Simulation summary

* NiAl5, (110) film, about 8 Å thick, with Ti for the outermost Al: DFT (PBEsol) magnetic moment 0.1 μB per atom